Simulation summary

- Sr2RuSnO6 [I4/m], -1.2% uniaxial strain along [100]: vdW-DF-C09 (remark: not the ground state) density of states within about 0.2 eV of the Fermi energy 0.469 states/eV per atom, spin polarization near E_F -99.09 %, maximum local spin moment 1.346 μB
- ordered Ga0.5Al0.5N [#156], -2% biaxial strain in the (0001) plane: HSE06@PBE calculated minimum direct band gap 4.325 eV
- tetragonal BaTiO3: r2SCAN meta-GGA (remark: doubtful) cell parameter along the c axis 4.085 Å, d_min(Ti–any atom) 1.844 Å [measured: a = 3.992, c = 4.036 Å (tetragonal perovskite, 298 K)]
- TiSi2O6 [#21], at 3 GPa: GLLB-SC calculated VBM–CBM gap 7.00 eV
- WNbIrPt [Pmm2]: rSCAN density of states within about 0.2 eV of the Fermi energy 0.662 states/eV per atom, Fermi-surface average of v_F 4.563 10⁵ m/s
- Hg2PbSe2Te [Immm]: WC density of states within about 0.2 eV of the Fermi energy 0.325 states/eV per atom
- Si3GeO8 [C2], +1.12% shear strain between [010] and [001]: WC effective mass of electrons 0.61 m0
- Cu2AuIn [F-43m]: PET-MAD-S 1.6 (machine-learned potential) lowest Γ-point phonon frequency excluding acoustic modes (imaginary reported as negative) 90.76 cm⁻¹
- Ag4Cu3Al [Pmm2], +1% biaxial strain in the (100) plane: r2SCAN meta-GGA distance from Ag to its farthest first-shell neighbor 2.875 Å, lattice strain Δd/d_0 of the (100) planes -1.092 %
- PbCd3Se4 [#8]: DFT-LDA lattice parameter along the a axis 15.12 Å, b lattice parameter 4.335 Å, cell parameter along the c axis 6.982 Å, density 6.515 g/cm³, average nearest-neighbor distance 2.633 Å, lattice angle β of the conventional cell 106.6 °
- Mo3Ir3Ge2Si [#174]: LAK (remark: doubtful: it includes the strain energy of another functional's geometry) formation enthalpy -0.23 eV/atom
- Sc2AlN3 [C2/m]: SevenNet-0 (machine-learned potential) (remark: without LO-TO splitting) maximum zone-center phonon frequency (no LO-TO splitting) 765 cm⁻¹
- Sc2MgO4 [#160]: r2SCAN meta-GGA (remark: doubtful: it includes the strain energy of another functional's geometry) formation enthalpy -3.52 eV/atom
- Ge2Si [#156]: r2SCAN meta-GGA average volume per atom 21.8 Å^3/atom
- NbC [F-43m], at 10 GPa: WC density of states within about 0.2 eV of the Fermi energy 0.469 states/eV per atom, Fermi-surface average of v_F 5.628 10⁵ m/s
- Ga4TeSeS2 [Fmm2]: r2SCAN meta-GGA average volume per atom 24.6 Å^3/atom
- 1T-HfSe2, +1.6% biaxial strain in the (0001) plane: PBE+D3(BJ) (remark: without LO-TO splitting) maximum zone-center phonon frequency (no LO-TO splitting) 211 cm⁻¹
- C49 TiSi2 [Cmcm], +1.5% biaxial strain in the (010) plane: AM05 density of states within about 0.2 eV of the Fermi energy 0.281 states/eV per atom
- HfZr3O8 [C2/m]: CHGNet 0.3.0 (machine-learned potential) average volume per atom 13.2 Å^3/atom
- Sb2Se3 [#62], -4.5% uniaxial strain along [001]: RPBE+D3 calculated VBM–CBM gap 0.61 eV [measured: unstrained Sb2Se3 (orthorhombic, Pnma): band gap = 1.2 eV (0 K, approximate)]
- anti-CdI2-type Ti2O, +1% biaxial strain in the (0001) plane: DFT (PBEsol) lattice strain Δd/d_0 of the (0001) planes -0.707 %
- ordered Zr0.5Hf0.5Si [#47]: vdW-DF-cx calculated VBM–CBM gap 0.00 eV
- Sc3Ta2N3O4 [#119]: DFT (PBEsol) formation enthalpy -2.06 eV/atom
- wurtzite GaSb [#186]: MACE-MPA-0 (machine-learned potential) lowest Γ-point phonon frequency excluding acoustic modes (imaginary reported as negative) 47.64 cm⁻¹